Computed values

Within r2SCAN, the point defect Cr_Ge in α-germanium (uncharged, 2 unpaired e⁻) is found to have an on-site IFC of Cr (isotropic) of 10.3 eV/Å².